compound & functional & interface energy [J m⁻²] \\
\hline
3C-SiC (100) with a titanium monoantimonide overlayer & r2SCAN & 1.95 \\
gallium antimonide (110) with a Ti2AlN overlayer & r2SCAN & -0.48 \\